ScCu₂Zn₁₀ [#2] by AM05 => average DOS within approximately ±0.4 eV of the Fermi level 0.348 states/eV per atom
MgYScPd₃ [#139] by GGA-PBEsol => E_form -0.80 eV per atom
AgAl₃As₂Te₂ [#115] by HISS => calculated max. energy gap near E_F 1.816 eV, calculated HOMO-LUMO gap 1.816 eV
GaBPSb [#8], point defect V_{B}× (site 3 of 3), 24-atom cell, from the pure elements by rev-vdW-DF2 (remark: doubtful: it includes the strain energy of another functional's geometry) => E_f -0.18 eV
GaMoO4F [P4/nmm], (100) surface, 13.6 Å film by GGA-PBEsol => E_vac − E_CBM 5.00 eV
Ga₄AlSb₅ [#22], point defect Si_{Sb} (site 3 of 3), 1 in 15 by r²SCAN => substitutional energy 0.56 eV
MnCr₂TeO₈ [#65], (100) face, 9.5 Å film by r²SCAN+rVV10 (remark: not the ground state) => work function Φ 5.89 eV
Tl₂Cu₂HfS₄ [#12], (010) face, 3.7 Å film by N12 => E_vac − E_CBM 4.01 eV
Zn₄SnGeO₈ [#12], point defect V_{O}× (next to 1 Ge and 3 Zn), 28-atom cell, from the pure elements by GGA-PBEsol => E_f 4.11 eV
ScPtAu [#107] by M06-SX (remark: doubtful: differences from other cells or methods may come from unequal k-meshes, smearings or other settings) => average DOS within approximately ±0.4 eV of the Fermi level 0.350 states/eV per atom
Mg₂InVO₆ [#146], neutral vanadium-on-In antisite defect, 40-atom cell by r²SCANh => calculated max. energy gap near E_F 1.936 eV, calculated HOMO-LUMO gap 0.000 eV, net spin magnetic moment per cell 2 μ_B, largest local magnetic moment (spin contribution) 0.626 μ_B
KCNS [Pbcm], neutral S vacancy, 32-atom cell by mBJ => calculated max. energy gap near E_F 5.468 eV, calculated HOMO-LUMO gap 5.468 eV
LaH2Cl [R-3m], sheet, 3 layers by TASK => hole effective mass (harmonic mean over directions) 0.354 m0
Fe₆Co₅Ni [#164], (101̄0) face, 10.3 Å film by r²SCAN => work function Φ 4.17 eV
Cu2SiSe3 [Cc], (010) surface, 5.8 Å film by HSE => ionization potential (IP) 5.89 eV
Na₃Sr₃La₃O₂F₁₆ [#1], close pair by HISS (remark: doubtful: it includes the strain energy of another functional's geometry) => defect–defect interaction energy (negative if attractive) -1.416 eV
FePt₃ [#123], point defect Ir_{Pt} (site 2 of 2), 1 in 24 by GGA-PBEsol => average DOS within approximately ±0.4 eV of the Fermi level 0.945 states/eV per atom, spin polarization around the Fermi energy -2.35 %, net spin magnetic moment per cell 0.120 μ_B, largest local magnetic moment (spin contribution) 3.289 μ_B
ScZrGe [P4/nmm], (001) surface, 15.0 Å film by GAM => work function Φ 3.16 eV
Na₂US₃ [#12], (010) face, 11.9 Å film by r²SCAN => ionization potential (IP) 4.18 eV
ZrTiAs₂ [#164], (112̄0) face, 7.4 Å film by DFT-LDA (remark: doubtful: it includes the strain energy of another functional's geometry) => surface energy σ 1.69 J/m^2
Na2Cu2CrTe4 [C2/m], (010) surface, 7.9 Å film by HSE => work function Φ 4.71 eV
HfGa2-type TiAl₂, (001) face, 12.1 Å film by GGA-PBEsol => work function Φ 4.33 eV
Sc₅BiTe₄ [#71], point defect Bi_{Sc}× (site 2 of 3), 30-atom cell by DFT-LDA => average DOS within approximately ±0.4 eV of the Fermi level 0.708 states/eV per atom
HfNiGe₂ [#31] by GGA-PBEsol => atomic volume 15.7 Å³/atom